crystal  case  functional  result
third intermediate in the aqueous cleavage of the Ge-O bond of GeCl3-OGeH3 (a cluster model of GeO2) by OH⁻  3 further explicit waters, etchant at 1 mol/L, associative path; at this point: adduct  B3LYP-D4/C-PCM  length of the Ge–O bond to the leaving group 2.023 angstrom
3rd TS for Ge-O cleavage with HF2⁻(aq) as the etching species and the Ge(OH)F2-OGe(OH)3 cluster standing in for GeO2  3 further explicit waters, etchant at 1 mol/L, associative path; at this point: H transfer  B3LYP-D4/C-PCM  length of the Ge–O bond to the leaving group 1.957 angstrom; modulus of the imaginary frequency ω_i 597 cm⁻¹
first intermediate in the aqueous cleavage of the Ge-O bond of Ge(OH)3-OH by F⁻  3 further explicit waters, etchant at 1 mol/L, associative path; at this point: adduct  B3LYP-D4/C-PCM  length of the Ge–O bond to the leaving group 1.859 angstrom; interatomic distance between Ge and F in the new bond 1.903 angstrom; ∠(new ligand–central atom–leaving group) 177 degrees
the fifth transition state in the aqueous cleavage of the Ge-O bond of Ge(OH)F2-OGe(OH)3 (a cluster model of GeO2) by HF  3 further explicit waters, etchant at 1 mol/L, associative path; at this point: Ge-O breaks  B3LYP-D4/C-PCM  length of the Ge–O bond to the leaving group 2.727 angstrom; modulus of the imaginary frequency ω_i 46 cm⁻¹